## GeO8Ti3 (110) in C222
r²SCAN+U results
surface energy γ: 1.05 J/m2

## Cu2S2SeSn in Cmc2_1
r2SCAN meta-GGA results
net magnetization: 0.00 μ_B/atom